{"formula": "La1 Pt1 Sn2", "sg": "P21/m, no. 11", "case": "Zr(La) defect (15-fold site), 1 in every 8 substituted", "xc": "vdW-DF-cx", "remark": "doubtful: it includes the strain energy of another functional's geometry", "substitution energy [eV]": 1.69}
{"formula": "Al2 As4 Ba2 Sr1", "sg": "C2/m, no. 12", "case": "(010) surface, 8.3-Å-thick slab", "xc": "PET-OMat-S (machine-learned potential)", "surface energy [J/m2]": 0.67}
{"formula": "C5 Mo1 Ti4", "sg": "R-3m, no. 166", "case": "Zr(Ti) defect (site 1 of 2), with 8.33% zirconium", "xc": "HSE06", "remark": "doubtful: the cell isn't fully relaxed", "density of states within about 0.4 eV of the Fermi level [states/eV per atom]": 0.154}
{"formula": "Rh3 Sb4 Sr2", "sg": "Fmmm, no. 69", "case": "(110) surface, 10.3-Å-thick slab", "xc": "HSE06", "work function [eV]": 3.70}
{"formula": "C40 TaSi2", "sg": "P6422", "xc": "LDA (VWN)", "density of states within about 0.4 eV of the Fermi level [states/eV per atom]": 0.297}
{"formula": "Ta2Mo3S10", "sg": "Cm", "case": "sheet, 1 layer", "xc": "r²SCAN+D3(BJ)", "cleavage energy [J/m2]": 0.48}
{"formula": "ordered InP0.8Sb0.2", "sg": "Cm, no. 8", "case": "(010) surface, 8.5-Å-thick slab", "xc": "r²SCAN+D3(BJ)-ATM", "ionization energy [eV]": 5.26}
{"formula": "VPdTe4", "case": "sheet", "xc": "PBEsol", "lattice constant a [Å]": 3.636, "lattice constant b [Å]": 6.168, "height between the outermost atoms [Å]": 3.824}
{"formula": "As1 Cd1 In1 S1", "sg": "R3m, no. 160", "case": "Cu(Cd) defect, 1 in every 7 substituted", "xc": "r²SCAN", "substitution energy [eV]": 1.57}
{"formula": "Fe3 Sn1", "case": "(10-10)-oriented film, around 9 angstroms thick, outermost tin swapped out for germanium", "xc": "HSE03", "density of states within about 0.2 eV of the Fermi level [states/eV per atom]": 0.357, "spin polarisation near the Fermi level [%]": -40.19, "largest spin moment on one atom [μB]": 3.069}
{"formula": "Ag1 Au2 In1 Mg2 Y3", "sg": "Cm, no. 8", "case": "Cu(Au) defect, 1 in every 6 substituted", "xc": "HSE06", "substitution energy [eV]": 1.44}
{"formula": "Po1 Y1", "sg": "Fm-3m, no. 225", "case": "(001) surface, 15.6-Å-thick slab", "xc": "r²SCAN+rVV10", "density of states within about 0.2 eV of the Fermi level [states/eV per atom]": 0.371}
{"formula": "S2 Y1", "sg": "P21/c, no. 14", "xc": "PBEsol", "lattice constant a [Å]": 7.817, "lattice constant b [Å]": 3.842, "lattice constant c [Å]": 7.717, "density [g/cm³]": 4.386, "mean distance to the nearest neighbour [Å]": 2.548, "β of the conventional cell [°]": 90.03, "observed": "S2 Y1 (phase not stated): density = 4.25 g/cm³"}
{"formula": "B5N4P", "sg": "I-4", "case": "C substituting for N, 1 in 16", "xc": "r²SCAN+D3(BJ)-ATM", "substitution energy [eV]": 3.23}
{"formula": "Mg3 S2 Se5 Zn4", "sg": "R3m, no. 160", "case": "neutral S(i) defect, 42-atom cell, μ_i = μ_i(pure element)", "xc": "r²SCAN+D3(BJ)-ATM", "defect formation energy [eV]": 1.18}
{"formula": "VMoIr6", "sg": "P-6m2", "case": "Cu substituting for Ir (site 2 of 2), 8.33% Cu", "xc": "r²SCAN", "density of states within about 0.4 eV of the Fermi level [states/eV per atom]": 0.588}